First-principles data

ordered Zr1.5Ti0.5InC (space group P3m1)
functional: WC
remark: doubtful: it includes the strain energy of another functional's geometry
formation energy per atom: -0.78 eV per atom

PbSc4Te3 (space group Pm-3m)
functional: LDA
formation energy per atom: -1.07 eV per atom

SnNbHfS6 (space group P-31m)
functional: MACE-MPA-0 (machine-learned potential)
remark: doubtful: it includes the strain energy of another functional's geometry
formation energy per atom: -0.91 eV per atom

YNa2AsO4 (space group P2/m)
functional: PBEsol
formation energy per atom: -2.06 eV per atom

BiBaK (space group F-43m)
functional: RPA@r2SCAN
formation energy per atom: -0.83 eV per atom

β-Co2P2O7
functional: MS0
remark: doubtful: it includes the strain energy of another functional's geometry
formation energy per atom: -2.06 eV per atom

AgCr6Se8 (space group R-3)
functional: PBEsol
formation energy per atom: -0.42 eV per atom

AgGeSeF (space group P4/nmm)
functional: TM
remark: doubtful: the cell isn't fully relaxed
formation energy per atom: -0.75 eV per atom